Simulation summary

- Ga vacancy decorated with H near the interface of an Al₂O₃ overlayer on GaN(0001), 3.4 Å inside GaN from interface 1, Al₂O₃/GaN on the (0001) Ga face: TASK (remark: one site in one model; a metastable level in HSE06; the defect moves or rebonds away from this site; includes a wider rearrangement of the stack; the same calculation in HSE06 missed its lab check) thermodynamic charge-state transition energy (+3/+2) from the valence band top of GaN 1.25 eV, thermodynamic charge-state transition energy (+2/+1) from the valence band top of GaN 1.80 eV
- Ga vacancy near the interface between SiO₂ and GaN(11̄00), 6.3-Å depth into GaN relative to interface 1, bonded to 4 N atoms: HISS (remark: one site in one model; a metastable level in HSE06; the defect moves or rebonds away from this site; a broken-symmetry spin state; the same calculation in HSE06 missed its lab check) thermodynamic charge-state transition energy (+2/+1) from the valence band top of GaN 0.51 eV
- N vacancy near the interface of a Si₃N₄ layer on the polar faces of GaN, interface 2: N-polar GaN(0001̄) against Si₃N₄, site 0.8 Å into GaN with 3 Ga and 1 Si neighbours: r2SCAN (remark: one site in one model; a metastable level in HSE06; the same calculation in HSE06 missed its lab check) thermodynamic charge-state transition energy (+1/0) from the valence band top of GaN 2.09 eV
- O vacancy with 2 N in place of 2 O beside it near the interface of Al2SiO5 on GaN(0001), a-Al₂SiO₅/GaN(0001) Ga-face, interface 1, 0.8 Å into the a-Al₂SiO₅: HISS (remark: one site in one model; a metastable level in HSE06; involves a charge at which two N have bonded as N2 or its anion; the defect moves or rebonds away from this site; includes a wider rearrangement of the stack; an unsure charge correction; the same calculation in HSE06 missed its lab check) thermodynamic charge-state transition energy (+3/+2) from the valence band top of GaN 2.81 eV
- Ga vacancy near the interface between HfO₂ and GaN(0001), 3.5 Å into the GaN from interface 1 (Ga-face (0001) GaN against HfO₂), site bonded to 4 N: HSE06 (remark: one site in one model; a metastable level; a broken-symmetry spin state; this method missed its lab check) thermodynamic charge-state transition energy (0/-1) from the valence band top of GaN 0.97 eV, (0/-1) charge transition level below the CBM of GaN 2.24 eV, (0/-1) charge transition level above the VBM of amorphous HfO₂ 2.06 eV, separation between the amorphous HfO₂ conduction-band edge and the 0/-1 trap level, EC − Et 3.49 eV
- gallium vacancy near the heterointerface of pseudomorphic Al₀.₅Ga₀.₅N grown on GaN(0001), d = 1.6 Å from interface 1 into Al₀.₅Ga₀.₅N, the Ga face (0001) of GaN against Al₀.₅Ga₀.₅N, 4-fold N coordination: HSE06 (remark: one site in one model; the defect moves or rebonds away from this site; this method missed its lab check) thermodynamic charge-state transition energy (+3/0) from the valence band top of GaN 0.73 eV, (+3/0) charge transition level below the CBM of GaN 2.49 eV, thermodynamic charge-state transition energy (+3/0) from the valence band top of Al₀.₅Ga₀.₅N 1.05 eV, (+3/0) charge transition level below the CBM of Al₀.₅Ga₀.₅N 3.10 eV
- a Ga vacancy near the interface of pseudomorphic Al0.25Ga0.75N on GaN(0001), 6.2 Å into the GaN from interface 1, the Ga face, (0001), of GaN against Al0.25Ga0.75N, at a site bonded to 4 N: TASK (remark: one site in one model; one charge is only metastable; the defect moves or rebonds away from this site; the same calculation in HSE06 missed its lab check) thermodynamic charge-state transition energy (+4/+3) from the valence band top of GaN -0.24 eV